Calculated properties

Crystal	Case	Functional	Remark	Result
N/H anion-site codoped P21/c monoclinic HfO2 at 3.12% and 3.12% of anion sites respectively	Hf32O60N2H2 supercell, cell shape and volume relaxed to zero stress	HSE06	not checked against measurements	computed band gap (counting any defect levels) 5.29 eV
substrate-free ZrO2 film 6 cation layers thick, cut parallel to the (-111) plane of the monoclinic P21/c crystal	2×1 supercell, non-passivated, 2 La_Zr and 1 V_O in each 89 Å² cell, dopants placed in the outermost cation layer	one-shot HSE06 on r2SCAN+rVV10 orbitals and geometries	not checked against measurements	solution energy E_sol of La from hexagonal La2O3, with release of monoclinic ZrO2 -0.736 eV per La